Calculated properties

r2SCAN on a learned potential's geometries run on single B atom inserted into amorphous Ti37Al27C36, ensemble average over cells (remark: a learned potential made the glass) finished: mean jump length a along the easiest percolation path = 1.4 Å
r2SCAN on a learned potential's geometries run on an extra C atom in amorphous Ti35Al15N50, mean over cells (remark: an unconverged hop may be higher; a learned potential made the glass) finished: mean jump length a along the easiest percolation path = 1.2 Å